Computed values

Compound  Space group  System  Theory  Remark  Result
outward diffusion of H at the Si-terminated MnP-type RhSi(011) surface  -  axes b < a < c, 1.3 H atoms/nm², from its most stable site up to 2.15 Å deep to that on the surface, no tunneling  r²SCAN+rVV10 + harmonic transition-state theory on rescaled rev-vdW-DF2 geometries and vibrations  not checked against measurements  base-10 logarithm of the rate constant in s⁻¹ at 200 °C 10.0; base-10 logarithm of the rate constant in s⁻¹ at 300 °C 10.6; base-10 logarithm of the rate constant in s⁻¹ at 400 °C 11.0
SiO2(101) (α-cristobalite, single SiOH: 4.9 nm⁻²)  -  O atom (in C5MoO5; bonded to C; accepting an H bond from O; one of 4 alike) of the adsorbed product of the step Mo(CO)6 → Mo(CO)5* + CO, coverage 0.61 per nm²  HSE06 ΔSCF on r²SCAN+rVV10 geometries  not checked against measurements; the product may have lower forms  core-level O 1s binding-energy shift (relative to O bonded to C in gaseous hexacarbonylmolybdenum) -1.06 eV
bare Cu(111)  -  RuO4 adsorbed on a full inhibitor layer of methanethiol (bound by MeSH → CH3S* + ½ H2; 6.1 per nm²), less one molecule per cell,, 1.48 nm² cell, gas at 10 Pa  transition-state theory on rev-vdW-DF2//r²SCAN+rVV10  not checked against measurements; the inhibitors move aside, over an unknown barrier; with estimated vibrations  log10 of the equilibrium site occupancy (fraction of sites) by the intact molecule at 250 °C, neglecting reactions 0.0
polar orthorhombic Hf0.5Zr0.5O2 (space group 29) with cation-site Y at 6.25% and compensating O vacancies on 1.56% of the O sublattice  -  (001) film at +2% biaxial strain, one quasi-random Hf15Zr15Y2O63 cell, lowest unconstrained path found for polarization reversal in 32 formula units  r²SCAN+rVV10  -  V_TS per cation 34.95 Å^3; computed band gap (at the transition state) 3.87 eV
rhombohedral indium gallium zinc oxide  #160  Ge(Zn), ordered model, charge +2, no free-carrier scattering, 1e20 defects/cm³, averaged over directions  r²SCAN + T-matrix and Boltzmann transport  this method missed its lab check on dopants that give free carriers; the defect's scattering is probably a little low; the real, disordered material conducts heat much less well  LTC at 300 K with the defect modelled solely by changes in interatomic force constants 20.9 W/(m·K)
BH2I adsorbed on Mo(321)  -  -  optB88-vdW//rev-vdW-DF2  the same calculation in rev-vdW-DF2 missed its lab check on binding energies  adsorption Gibbs free energy ΔG_ads(T, p) at T = 200 °C and p = 10 Pa, harmonic approximation -1.92 eV; adsorption Gibbs free energy ΔG_ads(T, p) at T = 300 °C and p = 10 Pa, harmonic approximation -1.66 eV; adsorption Gibbs free energy ΔG_ads(T, p) at T = 400 °C and p = 10 Pa, harmonic approximation -1.40 eV
bare TiN(100)  -  reaction acetone → C3H6O* (in which its C bonds to the surface's N), 1.16 nm² cell  rev-vdW-DF2//r²SCAN+rVV10  r2SCAN+rVV10 missed its lab check on barriers  transition-state energy relative to the adsorbed state 0.59 eV; transition-state energy referenced to the reactants at infinite separation -0.37 eV
gas-phase reaction TiMe4 + HF → TiMe3F + CH4  -  -  transition-state theory on ωB97M(2)//PBE0-D3(BJ)  not checked against measurements; the reactants first form a complex; the barrier from the reactants' complex may be much higher  log10 of the pseudo-first-order rate constant in s⁻¹ at 100 Pa of co-reactant and 200 °C 3.8; log10 of the pseudo-first-order rate constant in s⁻¹ at 100 Pa of co-reactant and 300 °C 3.7; log10 of the pseudo-first-order rate constant in s⁻¹ at 100 Pa of co-reactant and 400 °C 3.6
polar orthorhombic (Pca21) ZrO2 with Ni on 9.38% of the cation sites and compensating vacancies on 4.69% of the O sites  -  stress-free, one quasi-random Zr29Ni3O61 cell  hybrid DFT (HSE06)  not checked against measurements  computed band gap (counting any defect levels) 4.57 eV
single Si adatom on Si(111), with one H on each top Si atom  -  -  DFT (PBEsol)  not checked against measurements; it has partly or wholly broken a bond of the surface  E_b of the adatom relative to the free atom (negative = bound) -2.791 eV
gas-phase reaction MoCpEt(CO)3 → MoCpH(CO)3 + C2H4  -  -  transition-state theory on PBE0-D3(BJ)  not checked against measurements  log10(k∞/s⁻¹) at 200 °C -8.2; log10(k∞/s⁻¹) at 300 °C -4.3; log10(k∞/s⁻¹) at 400 °C -1.6
a-Al2O3 (7.2 OH/nm²)  -  reaction Mo(C6H6)2 → Mo(C6H6)* + C6H6 at a full inhibitor layer of acetylacetone (enol) (bound by Hacac + OH* → C5H7O2* + H2O; 3.6 per nm²), less one molecule per cell,, 1.11 nm² cell  HSE06-D3(BJ)//r²SCAN+rVV10  not checked against measurements; a structure isn't fully relaxed; one patch of a glass that a learned potential made; the slab has a lower form  net reaction energy with reactants and products at infinite separation 2.18 eV